- ordered Zr0.5Ti0.5Se1.5Te0.5 (Cm), (100) in-plane biaxial strain of -2%: r²SCAN+rVV10 a-axis length 14.22 Å, lattice constant b 3.654 Å, unit cell dimension c 6.339 Å, calculated density 5.648 g/cm^3, average nearest-neighbor distance ⟨dNN⟩ 2.612 Å, d_min(Se–first shell) 2.546 Å
- scheelite-type zirconium silicate, 12 GPa: DFT-HSE06 a-axis length 4.674 Å, unit cell dimension c 10.28 Å, calculated density 5.420 g/cm^3, average nearest-neighbor distance ⟨dNN⟩ 1.715 Å, d_min(Si–first shell) 1.633 Å, longest center-to-vertex distance in the Si coordination polyhedron 1.633 Å [experimental value: ZrSiO4 (reidite, scheelite type, I41/a) at ambient pressure: density = 5.16 g/cm³; ZrSiO4 (scheelite, I41/a) at ambient pressure: a = 4.734 Å]